[DFT-HSE06] V_Si near the SiO2/4H-SiC(11-20) interface, in 4H-SiC, 6.8 Å from interface 1, site coordinated by 4 C (remark: one site in one model; this method missed its lab check): -2/-3 trap level above the valence band edge of amorphous SiO2 = 5.24 eV, E_C − E_t (-2/-3, a-SiO2) = 2.23 eV